Computed values

Q: What does HSE06 give for a (10-11) surface slab of ZrGe<sub>2</sub>O<sub>6</sub> (about 12 Å thick (on the ordered crystal's own axes), with Se for the outermost O)?
A: The calculated energy band gap is 3.5 eV.

Task: estimate the r²SCAN result for neutral Zr on the Co site in Zr<sub>4</sub>CoCu<sub>3</sub> (#25) (32-atom cell, from the pure elements).
Answer: E<sub>f</sub> 1.6 eV

Q: What does rev-vdW-DF2 give for La<sub>4</sub>Rh (#141)?
A: The density of states within about 0.4 eV of the Fermi energy is 1.308 states/eV per atom.

Q: What does r²SCAN give for La<sub>2</sub>Au<sub>6</sub>Al (#164)?
A: The unit-cell parameter a is 6.361 Å, the c-axis length is 5.568 Å, the mass per unit volume is 12.65 g/cm3, the mean NN distance is 2.734 Å and the shortest nearest-neighbor distance is 2.610 Å.

Q: What does r²SCAN give for a (100) slab of Sc<sub>4</sub>TiN<sub>4</sub> (#87) (3.5 Å film)?
A: The surface energy per unit area is 1.8 J/m^2.

Task: estimate the rev-vdW-DF2 result for the (101) surface of HfCuGe2 (P4/nmm) (3.5 Å film) (remark: doubtful: it includes the strain energy of another functional's geometry).
Answer: surface energy per unit area 1.6 J/m^2

Q: What does HSE06 give for Sc at the Ti position in TiCu<sub>2</sub> (#227) (1 in 8)?
A: The density of states within about 0.4 eV of the Fermi energy is 0.478 states/eV per atom, the near-E<sub>F</sub> spin polarization is 0.28 %, the net spin magnetisation per cell is 17.53 μ_B and the highest spin magnetic moment among all atomic sites is 1.708 μ_B.

Q: What does vdW-DF3-opt1 give for the (001) surface of BiF2Cl (Cmcm) (7.2 Å film)?
A: The ionisation energy is 8.3 eV.

Q: What does HSE06 give for GeSi11 (P31m)?
A: The calculated max. energy gap near E<sub>F</sub> is 0.961 eV and the calculated gap between the highest occupied and lowest unoccupied levels is 0.961 eV.

Q: What does SevenNet-0 (machine-learned potential) give for Cr<sub>2</sub>AlInSe<sub>6</sub> (#8) (remark: doubtful: it includes the strain energy of another functional's geometry)?
A: The formation energy from the elements is -0.6 eV/atom.

Q: What does HSE06 give for a (001) slab of Ti<sub>2</sub>NbGe<sub>6</sub> (#21) (20.2 Å film)?
A: The WF is 4.2 eV.

Q: What does HSE06 give for SrCaPtAl (#160)?
A: The calculated energy band gap is 0.0 eV.

Q: What does PBEsol give for RuGa (P4/mmm) (under -1.5% of biaxial strain in the (001) plane)?
A: The unit-cell parameter a is 2.946 Å and the c-axis length is 3.041 Å.

Q: What does N12 give for CaFeGaO<sub>4</sub> (#63)?
A: The highest spin magnetic moment among all atomic sites is 3.737 μ_B.

Q: What does PBEsol give for a (101) slab of Ti<sub>2</sub>Ni (#140) (13.2 Å film)?
A: The WF is 3.9 eV.

Q: What does LDA give for a (100) slab of TiGeO<sub>4</sub> (#12) (4.7 Å film) (remark: doubtful: it includes the strain energy of another functional's geometry)?
A: The surface energy per unit area is 1.5 J/m^2.

Task: estimate the HSE06 result for Zn at the Al position (next to 4 P) in Al<sub>4</sub>NP<sub>3</sub> (#38) (1 in 24).
Answer: substitution energy E<sub>sub</sub> 2.1 eV

Q: What does PBEsol give for NbVMo2 (Fm-3m)?
A: The bulk elastic modulus is 235 GPa.

Task: estimate the PBEsol result for Mn substituting for Ge in Cd2GeAs4 (Pnma) (1 in 4) (remark: doubtful: the moment doesn't fit the electron count, so bands are partly filled on this k-mesh).
Answer: calculated gap between the highest occupied and lowest unoccupied levels 0.000 eV

Q: What does HSE06 give for a (110) slab of MgNbOsGa (#216) (19.9 Å film) (remark: doubtful)?
A: The WF is 4.2 eV.

Task: estimate the r²SCAN result for a neutral W vacancy (next to 6 Mo and 2 Nb) in NbW6Mo5 (Immm) (24-atom cell, from the pure elements).
Answer: E<sub>f</sub> 3.3 eV

Q: What does r2SCAN+D3(BJ) give for the (101) surface of Ca5PdAg4 (P4/mmm) (3.5 Å film)?
A: The calculated energy band gap is 0.0 eV.

Q: What does HSE06 give for PdNi<sub>2</sub>Ge<sub>2</sub> (#6)?
A: The calculated energy band gap is 0.0 eV.

Task: estimate the r2SCAN+SOC result for Sc<sub>2</sub>InSe (#166).
Answer: density of states within about 0.4 eV of the Fermi energy 0.480 states/eV per atom